Compound & Symmetry & System & Theory & Remark & Result \\
\hline
Ti4PdAu & P4/mmm & - & rMS-RPBEl & - & density of states within about 0.4 eV of the Fermi level 0.716 states/eV per atom \\
Pt2AuZn7 & P3m1, no. 156 & Co at the Pt position (8-fold site), 1 in 6 & HSE06 & doubtful & substitution energy 3.30 eV \\
KLi2AcBi2 & P-3m1, no. 164 & Pd at the Li position, 1 in 8 & r2SCAN & - & lattice constant a 4.864 Å; lattice constant c 9.349 Å; mean distance from the doped site to its 3 nearest neighbours 2.828 Å; change in volume per atom -0.442 % \\
Ag2GeTe3 & Cmc21, no. 36 & - & r2SCAN & doubtful: the gap is so narrow that the bands may be inverted & hole mass (harmonic mean over directions) 0.265 m_e \\
ordered KI0.5Br1.5 & C2/m, no. 12 & - & HSE06 & - & electron effective mass 0.80 m_e \\
MgPb2S2Se(11-20) & P3m1, no. 156 & 8.1 Å film & r2SCAN & - & ionization potential 5.15 eV \\
BaCaSn & Pnma & (001) surface, 19.1 Å film & HSE06 & - & calculated band gap 0.65 eV \\
NbMo3S8 & - & neutral vacancy on the Mo sublattice (site 2 of 3) in a sheet, 36-atom cell & HSE06 & - & density of states within about 0.4 eV of the Fermi level 0.292 states/eV per atom \\
Hf4NbVGe4 & P4/m, no. 83 & - & optB88-vdW & doubtful: it includes the strain energy of another functional's geometry & energy of mixing from Hf2NbGe2 and Hf2VGe2 in the P4/mbm structure 3.800 meV/atom \\
AgCu7 & Fmmm & Au substituting for Ag, 1 in 4 & r²SCAN+SOC & doubtful: it includes the strain energy of another functional's geometry & substitution energy -0.58 eV \\
Ca2ScSbO6 & P21/c & (010) surface, 5.6 Å film & LDA & - & electron affinity 3.00 eV \\
RhCu2Al3 & P-3m1 & (11-20) surface, 4.2 Å film & PBEsol & - & surface energy 1.52 J/m2 \\
SnI2O6F2 & P21, no. 4 & 2D form, 2 layers & r²SCAN+D3(BJ) & - & cleavage energy 0.44 J/m2 \\
Ti2Sn3SSe9 & P1, no. 1 & - & rVV10 & - & density of states within about 0.4 eV of the Fermi level 0.401 states/eV per atom \\
In4Ga3As7 & Cm, no. 8 & Hg at the In position (site 3 of 4), 1 in 12 & r2SCAN & doubtful & substitution energy 1.41 eV \\
RuIr3 & P4/mmm, no. 123 & Cu at the Ir position (next to 8 Ir and 4 Ru), 1 in 24 & HSEsol & - & density of states within about 0.4 eV of the Fermi level 0.721 states/eV per atom \\
WPd8(100) & I4/mmm, no. 139 & 8.2 Å film & SG4 & - & work function 4.76 eV \\
lithium oxide & Fm-3m, no. 225 & - & r2SCAN & - & calculated smallest direct gap 6.203 eV \\
Ba3Ga4Si2 & C2/m, no. 12 & - & r²SCAN+D3(BJ) & doubtful: it includes the strain energy of another functional's geometry & formation energy -0.59 eV/atom \\
A15 Nb3Ga & - & - & MS2 & - & density of states within about 0.4 eV of the Fermi level 1.239 states/eV per atom \\
ordered TaSi1.5Ge0.5 & Amm2, no. 38 & - & PBEsol & - & volume 14.8 Å³/atom \\
ZrAgPdSn & F-43m, no. 216 & - & LDA & - & density of states within about 0.4 eV of the Fermi level 0.423 states/eV per atom \\
UFe2CSi & Cmcm & (100) surface, 3.7 Å film & PBEsol & - & density of states within about 0.2 eV of the Fermi level 0.953 states/eV per atom; largest spin moment on one atom 0.000 μB \\
Co2Pt5Ni3(100) & C2/m, no. 12 & 4.1 Å film & PBEsol+SOC & - & density of states within about 0.2 eV of the Fermi level 1.517 states/eV per atom; largest spin moment on one atom 2.027 μB; largest orbital moment on one atom, in size 0.186 μB \\
KH2N & P21212 & neutral N interstitial, 32-atom cell & HSE06 & - & calculated widest gap near the Fermi level 2.892 eV; calculated gap between filled and empty levels 2.892 eV; net spin moment of the cell 1 μB \\
MgPt4Ni2Pd2 & Imm2 & - & LDA & - & density of states within about 0.4 eV of the Fermi level 1.333 states/eV per atom; spin polarisation near the Fermi level -2.10 %; largest spin moment on one atom 0.049 μB \\
ordered Cd0.5Zn0.5S0.25Se0.75 & Amm2, no. 38 & neutral vacancy on the Zn sublattice (next to 4 Se), 32-atom cell, from the pure elements & HSE06 & doubtful: it includes the strain energy of another functional's geometry & formation energy 4.30 eV \\
LaIr2B2C(100) & I4/mmm, no. 139 & 5.8 Å film & r²SCAN+SOC & - & density of states within about 0.2 eV of the Fermi level 0.425 states/eV per atom \\
ordered GeS0.5Se0.25Te0.25(010) & P21/m, no. 11 & 3.9 Å film & HSE06 & - & calculated smallest direct gap 1.526 eV \\
Ba2AgIn3Sn4 & P-4m2, no. 115 & neutral antisite Ag on the In sublattice (5-fold site), 30-atom cell & BEEF-vdW & - & density of states within about 0.4 eV of the Fermi level 0.381 states/eV per atom \\
Nb15In & Pm-3m, no. 221 & neutral vacancy on the Nb sublattice (site 4 of 4), 32-atom cell, In-rich & optB88-vdW & doubtful: it includes the strain energy of another functional's geometry & formation energy 2.52 eV \\
chromium gallium carbide MAX phase & - & Zr at the Ga position, 25% Zr & OFR2 & - & density of states within about 0.4 eV of the Fermi level 0.897 states/eV per atom \\